DFT results

| compound | space group | case | method | result |
|---|---|---|---|---|
| Sc2NiZn | Amm2 | on the lattice of Y2NiZn | HSE06 | calculated bandgap energy 0.00 eV |
| tetragonal In6Ir | P4/mmm | biaxial ε∥ = +3%, (110) plane | LDA (VWN) | density of states within about 0.2 eV of the Fermi energy 0.488 states/eV per atom |